Simulation summary

PBEsol run on ScHfTaO₆ (No. 102), (100) slab, 4.8 Å thick film finished: electron affinity = 3.71 eV
PBEsol run on CsHF₂ (No. 12) finished: volume = 22.9 Å³/atom
PBEsol run on Heusler NbCo₂Al (No. 225), V_{Al}⁰, supercell of 32 atoms finished: density of states within about 0.4 eV of the Fermi energy = 0.566 states/eV per atom, degree of spin polarisation around E_F = 34.26 %, total magnetic moment per cell = 12.97 μB, max. atomic spin moment m_s = 0.939 μB
WC run on Zr₃V₂C₅ (No. 166), v_{C}⁰ (next to 6 V), 40-atom supercell, elemental reference states (remark: doubtful: it includes the strain energy of another functional's geometry) finished: E_form = -0.25 eV